Calculated properties

## monoclinic CaPb2SnTe4 (P2/m, #10)
MACE-MPA-0 (machine-learned potential) results
incompressibility: 37 GPa

## monoclinic ordered LuCuCoAs0.5P1.5 (C2, #5)
DFT-PBEsol results
ΔHf: -0.76 eV/atom

## tetragonal MoCuAl4 (P4/mmm, #123), (1 0 1)-oriented surface, 10.1 Å film
vdW-DF3-opt1 results
work function Φ: 4.51 eV

## HfSeTe (Cm), sheet, 2 layers
HSEsol results
calculated energy band gap: 0.32 eV